DFT results

transition-state theory on optB88-vdW//r2SCAN+rVV10 predicts that bis(cyclopentadienyl)cobalt adsorbed on a full inhibitor layer of bis(dimethylamino)dimethylsilane (bound by SiMe2(NMe2)2 + H* → SiC4H12N* + C2H7N; 0.7 per nm²) on methyl-functionalized amorphous SiO$_2$ (model of SiOCH) with 2.8 Si-CH$_3$/nm² and 1.4 OH/nm² (1.45 nm² cell, gas at 10 Pa) (remark: not checked against measurements; one patch of a glass that a learned potential made; the slab may have a lower form; with estimated vibrations) has a log10 of the equilibrium fractional coverage by the intact molecule, ignoring reactions (250 °C) of -5.2.